Computed values

Compound; Space group; Case; Theory; Remark; Result
SrTe₂(100) slab; #140; 10.4 Å thick film; PBEsol+D3; doubtful: it includes the strain energy of another functional's geometry; E_surf 0.7 J/m2
α-FeSi₂; -; -; r2SCAN+rVV10; -; "density of states N(E) averaged over approximately EF ± 0.2 eV 0.380 states/eV per atom; Fermi-surface average of vF 2.590 10⁵ m/s"